Computed values

1. Hg3SeTe3Zn [R3m]: Stillinger-Weber (force field) (remark: without LO-TO splitting) ω_max(Γ) 278 1/cm